DFT results

Calculations on an interstitial Y atom in organosilicate glass (SiCOH) with a single methyl group per Si (in charge state +2, EF = (E_VBM + E_CBM)/2, averaged over the most favourable site per cell) with HSE06 on r²SCAN geometries (remark: not checked against measurements; the glass is a bond-switching model) yield a solution energy (against a free Y atom) of -2.99 eV.